DFT results

Within PET-OMAD-S (machine-learned potential), MgCd2S2Se (P1) is found to have an average volume per atom of 19.9 Å^3/atom. Within DFT-r2SCAN, MgZnIn4O8 (F-43m) (-0.75% uniaxial strain along [111]) is found to have an average volume per atom of 12.7 Å^3/atom. Within DFT-PBEsol, zinc-blende GaSb (F-43m) is found to have an average volume per atom of 28.5 Å^3/atom. Hf4Ir4BiSb3 (P-43m) was studied in r2SCAN+rVV10, where its average volume per atom equals 20.9 Å^3/atom.